## o-phase Hf₀.₅Zr₀.₅O₂ MIM stack with TiN(111) as both electrodes, interstitial O (1.4 Å outside the electrode's outer plane that the polarization points towards; nearest its centre are O at 0.0 Å, Ti at 2.2 Å and Ti at 2.2 Å) in a stack
PBEsol on r2SCAN geometries results
remark: atoms' shifts narrowly missed their lab check; one small model of the interface; the stack's own moments are left out
N 1s ΔBE due to the defect (initial state, single atom, r = 3.0 Å from the defect centre): 0.03 eV
defect-induced N 1s core-level binding energy shift (initial-state approximation, mean of 2 atoms at 3.1 Å from the defect centre): 0.03 eV
defect-induced ΔE_B(O 1s) (initial state, one atom 3.2 Å from the defect center, lower of 2 distinct values there): -0.03 eV
initial-state O 1s core-level shift (CLS) in binding energy due to the defect for a single atom at 3.2 Å from its centre (higher in value of 2 inequivalent sites there): 0.04 eV
defect-induced ΔE_B(O 1s) (initial state, one atom 3.3 Å from the defect center, lower of 2 distinct values there): -0.03 eV
initial-state O 1s core-level shift (CLS) in binding energy due to the defect for a single atom at 3.3 Å from its centre (higher in value of 2 inequivalent sites there): 0.09 eV